Simulation summary

Ru2Mo [#187] / DFT-PBEsol / resistivity from phonons at 300 K (in the basal plane) 15.32 μΩ cm / resistivity from phonons at 300 K (along c) 23.15 μΩ cm / electron-phonon coupling constant λ 0.686 / electrons' mean free path at 300 K 4.502 nm